DFT results

[SOGGA] Ti2Nb3Ru5 (P4/mmm): DOS within ~0.2 eV of E_F = 0.893 states/eV per atom
[BLYP] tetragonal RhIr3La2Ge4 (P-4m2) (remark: doubtful: the k-mesh, or the interpolation on it, may be too coarse): DOS within ~0.2 eV of E_F = 0.570 states/eV per atom
[mTASK] trigonal Nb3TeS5 (P31m): DOS within ~0.2 eV of E_F = 0.555 states/eV per atom
[AM05] tetragonal InPt4La2Si3 (P-4m2) (remark: doubtful): DOS within ~0.2 eV of E_F = 0.504 states/eV per atom
[SOGGA] tetragonal ZnNi8 (I4/mmm): DOS within ~0.2 eV of E_F = 1.569 states/eV per atom, near-E_F spin polarization = -69.62 %, maximum site-projected spin moment = 0.495 μB
[r2SCAN+rVV10] tetragonal Al5NiRhRu3 (P4mm) (remark: doubtful): DOS within ~0.2 eV of E_F = 0.459 states/eV per atom
[DFT (PBEsol)] rhombohedral In2Ga2Co3 (R-3m), (10-10) plane strained biaxially by +1.5%: DOS within ~0.2 eV of E_F = 0.868 states/eV per atom, strain energy = 4.505 meV atom⁻¹, mean biaxial stress (tension positive) = 3.368 GPa
[DFT-LDA] orthorhombic NbV2B4 (Immm): DOS within ~0.2 eV of E_F = 0.393 states/eV per atom
[r2SCAN+rVV10] Zr2Nb2Ge3 (C2/m): DOS within ~0.2 eV of E_F = 0.400 states/eV per atom
[BLYP] Ni2Al (I4/mcm): DOS within ~0.2 eV of E_F = 0.625 states/eV per atom
[DFT (PBEsol)] hexagonal GaTa2C (P6_3/mmc), under 15 GPa pressure: DOS within ~0.2 eV of E_F = 0.341 states/eV per atom
[r2SCAN meta-GGA] tetragonal Cu4Au (I4/mmm): DOS within ~0.2 eV of E_F = 0.286 states/eV per atom, modulus of rigidity (Hill average) = 37.48 GPa, Hill-averaged Young's modulus = 104.2 GPa, elastic constant C11 = 203.8 GPa, elastic constant C12 = 128.8 GPa, elastic constant C13 = 152.4 GPa
[HISS+SOC] tetragonal AgPd4Ca2Sb3 (P-4m2) (remark: doubtful): DOS within ~0.2 eV of E_F = 0.318 states/eV per atom
[r2SCAN meta-GGA] rhombohedral Si2C3 (R3m), under 2 GPa pressure: DOS within ~0.2 eV of E_F = 0.054 states/eV per atom
[vdW-DF3-opt1] La2Rh3Zn (R-3m): DOS within ~0.2 eV of E_F = 0.507 states/eV per atom
[DFT-LDA] ZrGe2SSe5 (Cm): DOS within ~0.2 eV of E_F = 0.230 states/eV per atom